Calculated properties

| formula | space group | theory | remark | mean atomic volume [Å³/atom] |
|---|---|---|---|---|
| Pd2Al | Pnma | GGA-PBEsol | - | 14.1 |
| RbMgBi | P4/nmm | GGA-PBEsol | - | 35.1 |
| PdNi2Zn3 | P4/mmm | SevenNet-l3i5 (machine-learned potential) | - | 12.9 |
| Cu2ZnSiTe2Se2 | P1 | PET-OMAD-S (machine-learned potential) | - | 23.3 |
| Ba6Sr5Mg | C2/m | r²SCAN | - | 57.9 |
| LaZnGe | I-4m2 | MACE-MPA-0 (machine-learned potential) | - | 23.5 |
| Pd3Ge | Pnma | GGA-PBEsol | - | 14.7 |
| ordered Cs0.5Rb0.5HCl2 | I422 | r²SCAN | - | 28.5 |
| YSc3Ge8 | C222 | r²SCAN | - | 20.2 |
| MnPt5 | C2/m | r²SCAN | not the ground state | 15.1 |
| Pd2Cu5 | C2/m | GGA-PBEsol | - | 12.4 |
| TaW | R3 | r²SCAN | - | 17.3 |